Simulation summary

Calculations on NbTaSbO7F (Amm2) with LDA (remark: doubtful: the cell and its end members may not have kept one structure) yield a ΔH_mix relative to Nb2SbO7F (Cmmm) and Ta2SbO7F (Cmmm) of -0.510 meV atom⁻¹.